- gaseous YEtCl2⁺, doublet, cation of: dichloro(ethyl)yttrium: ωB97X-D3(BJ) distance between the central Y atom and a coordinating C atom 2.614 Å, distance between the central Y atom and a coordinating Cl atom 2.373 Å, minimum C-Y-Cl angle 112 degrees, largest angle subtended at Y by C and Cl 114 degrees, Cl–Y–Cl valence angle 120 degrees